First-principles data

Compound  Case  Method  Remark  Quadrupole coupling C_Q of ¹⁷O [MHz]  Field-gradient asymmetry η
a-InGaZnO4  O atom (neighbours Ga at 1.84 Å (which has 4 O), Ga at 1.93 Å (4 O), Zn at 2.11 Å (5 O), In at 2.39 Å (4 O); 2.43 Å from the defect) at an O vacancy holding one H (charge +1; as H on metal; the missing O was bonded to 3 In and 1 Ga; nearest metals In at 1.9 Å, In at 2.1 Å, Ga at 2.4 Å, In at 2.4 Å and Ga at 3.3 Å)  HSE06 on r2SCAN geometries  such values missed their lab check; a learned potential made the glass; includes a lasting rearrangement of the glass  -3.42  0.39